TiMoPbC (No. 186) | r²SCAN+SOC | DOS within ~0.2 eV of EF 0.372 states/eV per atom
Ba3In2O6 (I4/mmm), -2.4% biaxial strain in the (001) plane | SCAN0 | threshold energy for strong absorption (10 per micrometer) 4.223 eV | imaginary part of the refractive index at 589 nm 0.000 | index of refraction n for 193 nm light 2.235 | imaginary part of the refractive index at 193 nm 0.291
CrB-type TaB, +1% biaxial strain in the (001) plane | r2SCAN meta-GGA | longest Ta–neighbour distance in the first coordination sphere 2.597 Å | ε⊥ (normal to the (001) plane) -0.555 %
Sn4SiC3 (No. 160) | PET-MAD-S 1.6 (machine-learned potential) | cell volume per atom 18.5 Å3/atom